Formula & Space group & Method & Shear elastic modulus [GPa] & Tensile modulus [GPa] \\
\hline
Ti$_9$Si$_5$Te$_2$ & P2$_1$/c, no. 14 & r²SCAN & 81 & 199 \\
Os2TiSi & Fm-3m & r2SCAN+rVV10 & 160 & 410 \\
Rh$_4$GeSbAs$_2$ & Pm, no. 6 & r2SCAN+rVV10 & 70 & 185 \\
Pd$_3$Co$_2$ & I4/mmm, no. 139 & r²SCAN & 59 & 161 \\
Pt$_2$Te$_3$ & R$\bar{3}$m, no. 166 & r2SCAN+D4 & 35 & 89 \\
MgSi$_{16}$O$_{32}$ & P2/m, no. 10 & r²SCAN & 21 & 47 \\
IrLa$_5$S$_4$ & I4/m, no. 87 & r²SCAN & 32 & 84 \\
Tb$_2$Ba$_3$O$_6$ & P4$_2$/mnm, no. 136 & r²SCAN & 35 & 92 \\